HSE12s run on Co2AlGe (P4/mmm) (remark: doubtful) finished: lowest ω_opt(Γ) (< 0 if imaginary) = 168.5 1/cm
DFT-PBEsol run on Ag2In3 (P-3m1) finished: lowest ω_opt(Γ) (< 0 if imaginary) = 52.17 1/cm
DFT (LDA) run on Rb2Ga2SiGe (P-6m2), +3% biaxial strain in the (0001) plane finished: lowest ω_opt(Γ) (< 0 if imaginary) = 46.89 1/cm
DFT (r2SCAN) run on gallium vanadate (I4_1/amd), fixed ScVO4 cell finished: lowest ω_opt(Γ) (< 0 if imaginary) = -97.26 1/cm, mean high-frequency relative permittivity = 5.008, orientationally averaged refractive index in the long-wavelength limit = 2.238, n_e − n_o = 0.053
r2SCAN+D3(BJ)-ATM run on CsRb2MgI5 (Immm) finished: lowest ω_opt(Γ) (< 0 if imaginary) = 25.36 1/cm, mean high-frequency relative permittivity = 3.023, orientationally averaged refractive index in the long-wavelength limit = 1.739
DFT-PBEsol run on SrLiO2 (P4/mmm) finished: lowest ω_opt(Γ) (< 0 if imaginary) = 202.4 1/cm
PET-OMat-S (machine-learned potential) run on Ru4CuAl5 (P4/mmm) finished: lowest ω_opt(Γ) (< 0 if imaginary) = 78.86 1/cm
HSE06+D3(BJ) run on tin ditelluride (R-3m) finished: lowest ω_opt(Γ) (< 0 if imaginary) = 72.59 1/cm